Simulation summary

## tetragonal CNTi2 (space group I4_1/amd), Mo diffusing by the vacancy mechanism, alloy with ordered site occupancy, diffusing atom at a Ti lattice site, forming a pair with a missing Ti atom
RPBE on r2SCAN geometries results
remark: not checked against measurements; activation energies built on it missed their lab check
migration energy along [100]: 4.40 eV
upper bound on the migration barrier for three-dimensional diffusion: 4.83 eV
peak energy of the highest impurity–vacancy exchange step, measured from the most strongly bound impurity–vacancy pair: 4.40 eV

## amorphous InGaZnO4 (cooled at 3 K/ps), O atom (bonded to 1 In and 2 Ga; 3.58 Å from the defect) at interstitial H (charge -1; as H on metal; nearest metals Ga at 1.7 Å, Zn at 1.9 Å, Ga at 2.4 Å, Ga at 2.6 Å and Ga at 3.2 Å)
DFT (r2SCAN) results
remark: such values missed their lab check; a learned potential made the glass; usually not the lowest form at this charge
oxygen-17 quadrupolar coupling C_Q: 5.92 MHz
electric field gradient asymmetry parameter: 0.59